H-saturated Si(100)-2×1 (two H per dimer, one on each Si), band of the rock of CH3 bonded to N (mixed with the antisymmetric N-C stretch of CH3 bonded to N; the 3rd highest in wavenumber of 3 such; 2 modes per cell) at the reacting site after the step Si-H* + Mo(NtBu)2(NMe2)2 → Si-Mo(NtBu)2(NMe2)* + HNMe2, 1.2 nm² cell | r2SCAN+rVV10 (remark: the product may have lower forms) | lowest harmonic frequency in the band 1054 cm⁻¹ | position of the band's highest-lying mode in the harmonic approximation 1088 cm⁻¹
alpha-cristobalite SiO2 (101) surface carrying 4.9 × 10¹⁴ single silanols/cm², band of the rock of CH3 bonded to C (the lower in wavenumber of 2 such; 4 modes per cell) at the reacting site after the step O-H* + Ru(EtCp)(dmpd) → O-Ru(dmpd)* + EtCpH (dmpd = 2,4-dimethylpentadienyl), 1.6 nm² cell | r2SCAN+rVV10 (remark: such values missed their lab check in r2SCAN+rVV10; the product may have lower forms) | lowest harmonic frequency in the band 993 cm⁻¹ | position of the band's highest-lying mode in the harmonic approximation 1042 cm⁻¹